DFT results

An In atom (with a share of the trapped electrons; neighbours O at 2.26, 2.32, 2.33 and 2.51 Å; nearest metal Zn at 2.93 Å; 1.63 Å from the defect) at an O vacancy (charge 0; the missing O was bonded to 1 In, 1 Ga and 1 Zn; nearest metals Zn at 1.5 Å, In at 1.6 Å, Ga at 2.6 Å, Ga at 3.3 Å and In at 3.7 Å) in melt-quenched amorphous InGaZnO4 (quench rate 3 K/ps) was studied in DFT (r2SCAN) (remark: a learned potential made the glass), where its n_s(defect) − n_s(no defect) within the same atom's sphere equals 0.18.
a wurtzite-phase Al0.67Sc0.33N(0001) layer between two platinum (111) contacts held at the same potential (8 cation planes, ordered alloy with zigzag chains of the minority cation, fcc Pt strained to the film, abrupt single-domain model, first metal plane of the top electrode replaced by W, polarization pointing away from the top interface) was studied in HSE06 band edges on the r2SCAN+rVV10 line-up (remark: this method missed its lab check), where its n-type Schottky barrier with polarisation pointing away from the interface equals 1.03 eV, its Schottky barrier for electrons Φ_Bn (P toward the contact) equals 2.62 eV, its p-type Schottky barrier with polarisation pointing away from the interface equals 3.30 eV and its hole injection barrier at the electrode to which the polarization points equals 1.71 eV.
An O atom (bonded to 2 Ga and 1 Zn; 3.31 Å from the defect) at an O vacancy (charge +2; the missing O was bonded to 1 Ga and 2 Zn; nearest metals Zn at 2.0 Å, Ga at 2.0 Å, Zn at 2.2 Å, Ga at 3.2 Å and Zn at 3.2 Å) in amorphous Ga-Zn-O with Ga:Zn = 1:2 was studied in LAK on r2SCAN geometries (remark: such values missed their lab check; a learned potential made the glass; includes a lasting rearrangement of the glass), where its electric quadrupole coupling constant C_Q of the O-17 nucleus equals 4.75 MHz.
Within PBEsol ΔSCF on r2SCAN+rVV10 geometries, a surface O atom (bonded to H and Si, and to Si of the adsorbate; donating an H bond to O; 0.1 Å below the adsorbate-free surface's top heavy atom) beside intact adsorbed SiH2 on Si(100)-(2×1), with one OH and one H on each dimer, and every OH on the same side of the row (coverage 0.85 per nm²) (remark: its lab check passed, but had no case like this; the surface is metastable, as it has a lower form; at best metastable, as a reacted form is lower) is found to have a binding energy E_b of the oxygen 1s level with respect to the vacuum level of the surface without adsorbates (calibrated to one measured line) of 537.79 eV.
Within harmonic transition-state theory on RPBE//rev-vdW-DF2, the reaction Si2H6* → SiH3SiH2* + H* on Co/Si-terminated CoSi(100) precovered with 1.3 iPr-amd per nm² (1.56 nm² cell, iPr-amd: N,N'-diisopropylacetamidinate) (remark: it may split as it lands) is found to have a log10(k_f/s⁻¹) at 200 °C of 9.0, a log10(k_f/s⁻¹) at 300 °C of 9.7 and a log10(k_f/s⁻¹) at 400 °C of 10.2.
the aqueous cleavage of the Si-O bond of Si(CH3)2(OH)-OSi(OH)3 (a cluster model of a low-k organosilicate) by water (helped by NH3) (3 further explicit waters, etchant at 1 mol/L, associative path) was studied in r2SCAN-D4/SMD//B3LYP-D4 (remark: this method missed its lab check), where its Δ‡G at 25 °C (greatest increase from the reactants or any preceding local minimum) equals 86.9 kJ mol⁻¹ and its lg(k/s⁻¹) per bond from Eyring theory at 25 °C and c(etchant) = 1 mol/L equals -2.4.
A Ga atom (bonded to 4 O; 3.56 Å from the defect) at an O vacancy holding one H (charge +1; as H on metal; the missing O was bonded to 3 Ga; nearest metals Ga at 1.8 Å, Ga at 2.1 Å, Ga at 2.4 Å, Ga at 3.2 Å and Ga at 3.5 Å) in glassy Ga2O3 was studied in DFT (r2SCAN) (remark: such values missed their lab check; a learned potential made the glass), where its ⁷¹Ga quadrupole coupling C_Q (eQV_zz/h) equals 16.6 MHz and its electric field gradient asymmetry parameter equals 0.20.
Within r2SCAN on HSE06 geometries, C on Al's site next to Zn on Al's site in α-Al2O3 in R-3c (charge +3, spin 3/2, about C3 symmetry, nucleus: Zn with 3 O at 1.88 Å, part of the defect, 5.19 Å from the atom with the most spin) (remark: a state with opposed spins is lower; the ground state is unsure) is found to have a quadrupole coupling constant of ⁶⁷Zn of 46.6 MHz and an atomic spin population (Voronoi partitioning) of 0.000 electrons.